PET-OMat-S (machine-learned potential) run on Y8Sn5Bi intermetallic (I-4), neutral interstitial hydrogen (H_i), relative to the pure elements, supercell of 28 atoms finished: E_form = -0.2 eV
HSE06 run on Sr8Si3GeO16 (P1) finished: average volume per atom = 14 Å3/atom
r2SCAN+rVV10 run on CaCoTeO6 (P312) finished: density of states within about 0.4 eV of the Fermi energy = 0.184 states/eV per atom, spin polarisation near the Fermi level = -84.64 %, maximum local spin moment = 0.848 μB
r2SCAN run on VW8 intermetallic (I4/mmm), (100) surface plane, d_slab = 14.1 Å finished: avg. NN distance r_NN = 2.646 angstrom, vertical distance between the film's topmost and bottommost nuclei = 12.33 angstrom, shortest interatomic distance = 2.518 angstrom
LDA run on RhCo intermetallic (P2/m) finished: net magnetic moment μ = 0.8 μB per atom
LDA run on beta-As2Te3, free-standing 2D crystal, 2-layer slab finished: effective mass of electrons = 0.05 m_0
r2SCAN run on ZnRhF6 (R-3) finished: cell parameter a = 4.979 angstrom, c lattice constant = 13.66 angstrom
HSE06 run on hafnium zirconium vanadium nitride HfZr3VN5 (I4mm), (110) surface plane, d_slab = 4.5 Å (remark: not the ground state) finished: electron work function = 2.4 eV
r2SCAN run on tantalum niobium silicide Ta2Nb4Si5 (C2/c), tungsten on the tantalum site (WTa), sublattice concentration 1/8 finished: density of states within about 0.4 eV of the Fermi energy = 0.487 states/eV per atom
N12 run on B20 AlPd, magnesium on the palladium site (MgPd), sublattice concentration 1/16 finished: density of states within about 0.4 eV of the Fermi energy = 0.195 states/eV per atom
r2SCAN+rVV10 run on OsKOBr4 (C2/m), free-standing 2D crystal, layer number N = 1 finished: formation energy per atom = -1.0 eV per atom
OFR2 run on Pd8Cu intermetallic (I4/mmm), (110) surface plane, d_slab = 17.3 Å finished: electron work function = 5.1 eV
LDA run on CaCo2B2N (I4/mmm) finished: net magnetic moment μ = 0.1 μB per atom
r2SCAN0 run on lanthanum aluminum indium selenide La2AlInSe4 (Pm) finished: computed E_gap = 1.3 eV
HSE03 run on PdNi intermetallic, thin (11-20)-oriented layer, thickness ~8 Å, Fe replacing the outermost Pd atoms finished: net magnetic moment μ = 1.1 μB per atom
r2SCAN run on tantalum vanadium nitride Ta3VN4 (P-6m2), neutral interstitial oxygen (O_i), simulation box of 32 atoms finished: displacement d_max of the most displaced host atom = 0.637 angstrom
LDA run on AgAlO2 (Pna21), S substituting for O (3-fold site), 1 in 16 (remark: doubtful: it includes the strain energy of another functional's geometry) finished: substitution energy E_sub = 2.8 eV
PBEsol+D3 run on cesium silver sulfide CsAgS3 (C2/c), (110) surface plane, d_slab = 10.3 Å (remark: doubtful: a label or description may not fit the structure that was computed) finished: computed E_gap = 1.6 eV
MS-B86bl run on titanium chromium carbide TiCrC (R3m), (11-20) surface plane, d_slab = 8.9 Å finished: electron work function = 3.1 eV
HSE06+D3 run on ZrSn3S5Se3 (P3m1), neutral S vacancy (site 1 of 5), 36-atom cell finished: computed widest band gap in the vicinity of the Fermi level = 1.149 eV, computed E_gap (HOMO-LUMO) = 1.149 eV
PET-MAD-S 1.6 (machine-learned potential) run on Ti2Ni9Sb (P4/mmm), Pb substituting for Sb, 1 in 4 finished: substitution energy E_sub = 1.1 eV
SevenNet-0 (machine-learned potential) run on NiCu4Al2 intermetallic (Cm) (remark: without LO-TO splitting) finished: highest Γ-point phonon frequency = 345 cm-1
DD-r2SCANH run on delafossite AlCuO2 (R-3m), tantalum on the copper site (TaCu), 6.25% Ta doping finished: total spin moment per cell = 2 μB, maximum local spin moment = 1.115 μB
SevenNet-0 (machine-learned potential) run on InAl5 (P4/mmm), (110) surface, 6.3 Å film finished: surface formation energy = 0.5 J/m2